First-principles data

gaseous ScCp2, name: bis(cyclopentadienyl)scandium by G0W0@ωB97X-D3(BJ)//ωB97X-D3(BJ) (remark: not checked against measurements) → binding energy of occupied level 13 (counted from the highest, with levels of like energy grouped) 36.5 eV
amorphous In-Ga-Zn-O (In:Ga:Zn = 3:1:1), In atom (bonded to 5 O at 2.11 to 2.18 Å), melt-quench model no. 8, without defects by r2SCAN (remark: such values missed their lab check, which had only other elements; a learned potential made the glass) → quadrupole coupling C_Q of ¹¹⁵In 229 MHz, field-gradient asymmetry η 0.06
zero-bias junction of w-Ga0.67Sc0.33N(0001) with Ti-terminated TiC(111) on both sides, single-domain film 8 cation planes thick, less abundant cation ordered in zigzag chains, TiC in the rock-salt structure strained to match the film by PBEsol on r²SCAN+rVV10 geometries (remark: not checked against measurements; the electrode is strained by up to 6.3%; an interface reacted; rough, as the potential in the film isn't linear) → out-of-plane electric field in the film (negative if it opposes the polarization) -2.5 MV/cm
amorphous In-Ga-Zn-O (In:Ga:Zn = 2:1:3), O atom (bonded to 1 In, 1 Ga and 2 Zn; to 1 Ga and 2 Zn without the defect; 2.64 Å from the defect) at two interstitial H from a split H2 (charge 0; as one H on metal and a hydroxyl; the metals nearest to either H are Zn at 1.7 Å, Zn at 1.8 Å, Zn at 2.2 Å, In at 2.6 Å and In at 2.8 Å) by LAK on r²SCAN geometries (remark: such values missed their lab check; a learned potential made the glass) → quadrupole coupling C_Q of ¹⁷O -1.94 MHz
Si2Cl6 adsorbed on the bare (111) facet of Al, coverage 0.91 per nm², reacted: split into Si2Cl5 (on Al) and Cl (on Al), 1 Si-Cl bond opened by vdW-DF2 (remark: the same calculation in r2SCAN+rVV10 missed its lab check; the product may have another structure in this method; other products may be lower) → reactive adsorption energy from the gas (negative if exothermic) -1.43 eV
O/Ru(10-11), 7 O adatoms per cell (10.6 nm⁻²), the most weakly bound one in its preferred site while the rest remain adsorbed by rev-vdW-DF2 → largest displacement of a host atom (in the cell, from all its O atoms together) 0.16 Å, strain energy of the host lattice (in the cell, from all its O atoms together) 0.67 eV
SiO2(0001) (α-quartz) with a surface hydroxyl density of 9.7 nm⁻² in the form of geminal silanols, etch step (*O)SiF3 + HF(g) + HF(g) → *OH + HF(g) + SiF4(g) (HF breaking the last Si-O back bond, with a second HF as the proton's relay; once the site has reacted with 1 HF), 1.44 nm² supercell by r²SCAN+rVV10 (remark: this method missed its lab check on barriers; a higher saddle may lie on the way; other bonds change too; the saddle covers only a later part of the step; the saddle covers only part of the step) → reverse barrier (from an intermediate) 0.54 eV
amorphous Ga-Zn oxide (Ga:Zn = 5:1), Ga atom (bonded to 4 O; to 5 O without the defect; 3.73 Å from the defect) at an O vacancy with one H 3.9 Å away (charge +1; as H on metal; the missing O was bonded to 3 Ga; the metals nearest to the vacant site are Ga at 1.8 Å, Ga at 2.1 Å, Ga at 2.4 Å, Ga at 2.9 Å and Ga at 3.2 Å) by r2SCAN (remark: not checked against measurements; a learned potential made the glass; without the cell's charged background, about 0.2 eV higher per unit of positive charge; with the core hole its sign may differ) → initial-state Ga 1s binding-energy shift (relative to its element's mean in the defect-free film) 0.29 eV, initial-state Ga 1s binding-energy shift (relative to the same atom without the defect) 0.43 eV
PtSSe/PtSe2 heterobilayer (PtSSe on top, ordered S-Pt-Se from the bottom) under interlayer sliding from AbC AbC to AbC BcA stacking, site letters run upward, cations lowercase and anions uppercase, layers constrained to equal in-plane lattice constants by HSE06-D3(BJ) on r²SCAN+rVV10 geometries (remark: not checked against measurements) → change in the electrostatic potential step (vacuum above minus below) 68.2 mV, switchable 2D polarization (half the magnitude of the change in the vertical dipole per area) 0.302 pC/m
amorphous In-Zn-O with In:Zn = 2:1, O atom (bonded to 3 In; 2.74 Å from the defect) at an O vacancy with one H 2.5 Å away (charge -1; as H on metal; the missing O was bonded to 4 In; the metals nearest to the vacant site are In at 1.6 Å, In at 1.9 Å, In at 2.4 Å, In at 2.6 Å and Zn at 3.6 Å) by r2SCAN (remark: such values missed their lab check; a learned potential made the glass; it may ionize in a larger cell; metals trap two of the electrons, and in HSE06 such forms are almost never as stable as charge +1; the sign means little, as η is near 1) → quadrupole coupling C_Q of ¹⁷O 3.94 MHz, field-gradient asymmetry η 1
BPSG with an atomic ratio B:P:Si = 3:2:14 (modeled as Si28B6P4O75), reaction P-O + CH3OH → P-OCH3 + H-O of one molecule with one P-O bond, for cleavage of an individual 1.56 Å P–O bond chosen for a low-lying transition state, target P bearing 4 O, departing O shared by 1 P and 1 Si, bridging angle 147° by r²SCAN+rVV10 (remark: the glass is a bond-switching model) → theoretical gap of the cell at Γ (before the molecule comes) 5.61 eV, theoretical gap of the cell at Γ (with the molecule beside it, before it reacts) 5.12 eV, theoretical gap of the cell at Γ (in the product) 5.64 eV
MgZn7Se8 (space group No. 216), lead substitutional on zinc, atomically ordered alloy, substitution at the 4b Wyckoff site, 4 neighbouring Se atoms, average site–Se distance 2.47 Å by r²SCAN with HSE06 band edges (remark: a further charge may be stable) → highest stable charge 2 e, lowest stable charge 0.00 e